Calculated properties

[r2SCAN+rVV10] clean Al(111) surface after uptake of 10.9 H atoms/nm², simulation cell with a 0.83 nm² cross-section parallel to the surface (remark: a rebuilt layer, which a real surface needn't reach; from a provisional projection): average ICOHP of the intact Al–Al back bonds before surface modification, for a lifted surface Al that binds 4 added H = -2.21 eV, mean ICOHP of unbroken backbonds to Al after surface modification (lifted surface Al bound to 4 of the added H atoms) = -0.74 eV